formula & case & functional & remark & result \\
\hline
hydroxylated α-Al2O3(0001), with 15.3 bridging OH per nm² & reaction O-Ta(NtBu)(NEt2)2* + H2O → O-Ta(NtBu)(NEt2)(OH)* + HNEt2 (co-reactant's ligand exchange; following O-H* + Ta(NtBu)(NEt2)3 → O-Ta(NtBu)(NEt2)2* + HNEt2; the grafted Ta is bonded to one O and two OH of the surface), 1.37 nm² cell & r2SCAN+rVV10 & - & ZPVE correction to ΔE‡ referenced to the adsorbed reactants -0.10 eV; ZPE contribution to the barrier height measured from the separated reactants 0.01 eV; reaction zero-point energy change ΔZPE (infinitely separated reactants to infinitely separated products) 0.12 eV \\
amorphous In-Zn oxide (In:Zn = 1:3) & O atom (bonded to 1 In and 3 Zn; 3.16 Å from the defect) at interstitial H (charge -1; as H on metal; nearest metals Zn at 1.5 Å, Zn at 1.8 Å, Zn at 2.1 Å, Zn at 2.7 Å and Zn at 3.1 Å) & LAK on r2SCAN geometries & such values missed their lab check; a learned potential made the glass; usually not the lowest form at this charge & ¹⁷O NMR quadrupolar coupling parameter C_Q 3.03 MHz \\
tBuOH adsorbed on bare monoclinic ZrO2(-111) & coverage 0.75 per nm², reacted: split into C4H9O (on Zr) and H (on O), 1 O-H bond opened & rev-vdW-DF2//r2SCAN+rVV10 & other products may be lower & E_ads for reactive adsorption from the gas phase (negative if exothermic) -1.43 eV \\
a regular Si-Si bond near the interface of SiO2 on Si0.5Ge0.5(001) strained to Si & 1.5 Å into the Si0.5Ge0.5 from interface 1, at a site bonded to 1 Ge + 1 O + 2 Si & HSE06 & one site in one model & net spin polarization N↑ − N↓ in charge state 0 0.00 μ_B; shortest distance across the site, Si-Si (charge state 0) 2.31 Å \\